Calculated properties

compound & system & method & shortest distance from the molecule's C to the surface's Mo [Å] & shortest distance from the molecule's N to the surface's Mo [Å] & elongation of the molecule's most stretched C-C bond on adsorption [%] & net Bader charge of the adsorbed molecule [e] \\
\hline
Mo (110), bare & 1,3-dimethylimidazol-2-ylidene adsorbed, lateral cell area: 1.12 nm² & r2SCAN+rVV10 & 2.12 & 2.11 & 8 & -1.12 \\